hybrid DFT (HSE06) predicts that VInF3 (Pm-3m) (-1% biaxial strain in the (111) plane) has a unit-cell parameter a of 4.197 angstrom, a ρ of 5.006 g/cm3, a mean nearest-neighbor separation of 2.268 angstrom, a shortest F–neighbor distance in the first coordination shell of 2.098 angstrom, a largest F–ligand distance in the first coordination shell of 2.098 angstrom and an out-of-plane strain ε_⊥ for the (111) orientation of 1.215 %.
mBEEF predicts that Sc6Sn2C (Fm-3m) has a density of states N(E) averaged over approximately E_F ± 0.2 eV of 1.061 states/eV per atom.
MACE-MPA-0+D3(BJ) (machine-learned potential) gives hexagonal GeO2 (+1.6% axial strain in the [1-100] direction) an E(ε) − E(0) of 0.588 meV/atom and a tension-positive uniaxial stress of 0.840 GPa.
r2SCAN+rVV10 predicts that Ga2Sb2S3Te3 (R-3m) has a density of states N(E) averaged over approximately E_F ± 0.2 eV of 0.193 states/eV per atom.
HISS predicts that NaCaYF6 (P3) has an incompressibility of 87 GPa.
DFT (LDA) predicts that LaTaSbO (P4/nmm) has a V/N of 20.3 Å³/atom.
DFT (r2SCAN) predicts that Ir5In (P-62m) has a calculated energy gap of 0.00 eV.
hybrid DFT (HSE06) gives PdB (P4/nmm) a calculated energy gap of 0.00 eV.
v2-sregTM gives Cu2SnSiO6 (Pmm2) (at the lattice parameters of Cu2SnGeO6) a max. atomic spin moment m_s of 0.665 μ_B.
DFT (LDA) gives Ga2AlP2As (P-3m1) (at 6 GPa) a density of states N(E) averaged over approximately E_F ± 0.2 eV of 0.410 states/eV per atom.
hybrid DFT (HSE06) predicts that Fe2CoIr6 (P-31m) has a V/N of 13.6 Å³/atom.
HSE06+D3(BJ) predicts that In3GaSe2S2 (R3m) (+3% uniaxial strain along [11-20], other dimensions held) has a lowest zone-center optical phonon frequency (negative if imaginary) of 21.95 cm⁻¹.
hybrid DFT (HSE06) gives Sc4Ti2MgZnN2 (I4/mmm) a V/N of 16.3 Å³/atom.
rSCAN gives MnP-type WP (Pnma) (remark: doubtful: it includes the strain energy of another functional's geometry) a ΔE_f of -0.42 eV/atom.
GLLB-SC gives Bi2O2Se (I4/mmm) (+3% biaxial strain in the (100) plane, other dimensions held) a calculated smallest direct gap of 1.964 eV.
DFT-PBEsol predicts that Ag3SO4F (P-43m) has a V/N of 13.6 Å³/atom.
hybrid DFT (HSE06) gives W3NbMo2Ru3Ni3 (P-1) a ΔE_f of 0.01 eV/atom.
PET-OMat-S (machine-learned potential) gives Cs5AuCl4 (I4/mmm) an incompressibility of 11 GPa.
DFT-PBEsol predicts that La2Rh2Ag (P2/m) (+1.2% biaxial strain in the (001) plane) (remark: doubtful: it relaxed to a cell whose proportions differ from the given one's by over 8%) has a V/N of 23.1 Å³/atom.
r2SCAN+D4 predicts that InSbSe3 (Cmc21) has a V/N of 27.0 Å³/atom.
DFT-PBEsol gives LaY3Pd4O10 (Pm) an incompressibility of 154 GPa.
r2SCAN+D3(BJ) predicts that MgRh5 (P-62m) ((0001) plane strained biaxially by -1%) has a V/N of 13.7 Å³/atom.
DFT (r2SCAN) gives Cs3TaTe2Po2 (Fmm2) a ΔE_f of -0.90 eV/atom.
DFT (r2SCAN) gives CuSn2GaO4 (C2/m) (+2% axial strain in the [001] direction) a V/N of 14.3 Å³/atom.